First-principles data

Y2GeCl2 (R-3m), nanosheet, 3 layers by HSE06+D3 => mean distance to the nearest neighbour 2.820 Å, height between the outermost atoms 25.15 Å, mean spacing of the layers 9.409 Å